LDA (VWN) run on CuBiNCl in R3m (remark: doubtful: the gap is so narrow that the bands may be inverted) finished: mean electron effective mass = 0.29 m_e